Simulation summary

Within DD-PBE0 on HSE06 geometries, N on O's site next to Nb on Zr's site in monoclinic ZrO2 (space group P21/c) (charge +1, spin 1/2, on the O site with 3 Zr at a mean 2.09 Å, about C1 symmetry, nucleus: Zr with 6 O at 2.03 to 2.27 Å and 1 N at 2.25 Å, 2.25 Å from the atom with the most spin) (remark: hardly checked against measurements for such a metal; this charge is never the stable one; the isotropic part lacks core polarization) is found to have an anisotropic component (A∥ − A_iso)/2 of the ⁹¹Zr hyperfine tensor of 0.47 MHz.
Within r²SCAN on HSE06 geometries, the C_O–W_Hf center in ordered Hf0.5Zr0.5O2 (space group Pc, monoclinic) (polar orthorhombic phase, Hf and Zr in alternate (001) planes, charge -1, spin 1/2, on the O site with 1 Hf and 2 Zr at a mean 2.11 Å, about C1 symmetry, nucleus: Zr with 6 O at 2.05 to 2.25 Å and 1 C at 2.22 Å, 3.17 Å from the atom with the most spin) (remark: hardly checked against measurements for such a metal; the isotropic part lacks core polarization; in a test radical the isotropic part was over 25% off the all-electron value) is found to have an anisotropic component (A∥ − A_iso)/2 of the ⁹¹Zr hyperfine tensor of 1.07 MHz.